Computed values

Calculations on a Cl atom (in Cl4Si2; bonded to Si; one of 4 alike) of reacted Si2Cl6 (split into Cl4Si2 (on O) and 2 × Cl (on Hf)) on hydroxylated monoclinic HfO2(-111), with 2.3 terminal OH, 2.3 bridging OH and 2.3 H2O per nm² (coverage 0.76 per nm²) with r2SCAN ΔSCF on r2SCAN+rVV10 geometries (remark: its lab check passed, but had no case like this; other products may be lower) yield a Cl 2p3/2 binding energy (referenced to the vacuum level of the adsorbate-free surface, calibrated to one measured line) of 204.51 eV.